Computed values

Formula & System & Method & Remark & Result \\
\hline
N_O near the a-HfO2/a-InGa3Zn2O8 interface & 0.6 Å into the amorphous InGa3Zn2O8 from interface 1, at a site bonded to 1 Ga + 1 Hf + 1 Zn & DFT (r2SCAN) & one site in one model; the glass itself may hold the carrier; includes a wider rearrangement of the stack; not converged with the cell's size; an unsure charge correction; the same calculation in HSE06 missed its lab check & transition level above valence band of amorphous InGa3Zn2O8 (+5/+3) 1.01 eV \\
O vacancy with 2 N in place of 2 O beside it near the interface of amorphous Al2O3 on amorphous InGa3Zn2O8 & 0.3 Å into the amorphous InGa3Zn2O8 from interface 1 & TASK & one site in one model; involves a charge at which two N have bonded as N2 or its anion; the defect moves or rebonds away from this site; includes a wider rearrangement of the stack; an unsure charge correction; the same calculation in HSE06 missed its lab check & transition level above valence band of amorphous InGa3Zn2O8 (+6/+3) 1.21 eV \\